- AuNb<sub>2</sub> in P4/nmm: hybrid DFT (HSE06) ΔE<sub>f</sub> -0.14 eV/atom